DFT results

| formula | space group | system | method | calculated energy band gap [eV] |
|---|---|---|---|---|
| trigonal Zr2Ni4GaSb | P-3m1, No. 164 | +1% [1-100] uniaxial strain | DFT-PBEsol | 0.0 |
| tetragonal Sc5Co4Sb | P4/mmm, No. 123 | ferromagnetic order | DFT-HSE06 | 0.0 |